Crystal & Theory & Remark & Result \\
\hline
lanthanum monotelluride (100) [Fm$\bar{3}$m]/lead chloride (100) [Pnma] interface & r²SCAN+rVV10 & this method failed a lab check: work of separation & work of separation 0.812 J/m2 \\
aluminum(100) [Fm$\bar{3}$m]/calcium titanate (010) [Pnma] interface & r²SCAN+rVV10 & this method failed a lab check: work of separation & work of separation 1.51 J/m2 \\
zirconium triselenide (001) [P2$_1$/m]/gadolinium oxide (110) [Ia$\bar{3}$] junction & r²SCAN+rVV10 with HSE06 band edges & 4f levels left out & VBO (ZrSe$_3$ − Gd$_2$O$_3$) 0.363 eV; CBO (ZrSe$_3$ − Gd$_2$O$_3$) -4.08 eV \\
2D heterostructure indium oxychloride/SiH & r²SCAN+rVV10 & - & E$_{bind}$ 6.38 meV/Å²; interlayer distance d 2.69 Å; interface dipole -0.0192 eV \\